DFT results

Task: estimate the r²SCAN result for KRb₂Cu₃P₂ (potassium rubidium copper phosphide) in R3̄m.
Answer: calculated band gap 1.58 eV

Task: estimate the HISS result for the Sc-Rh-Ni compound Sc₂RhNi in P4/mmm.
Answer: lowest optical phonon at the zone centre (negative if imaginary) 136.4 cm⁻¹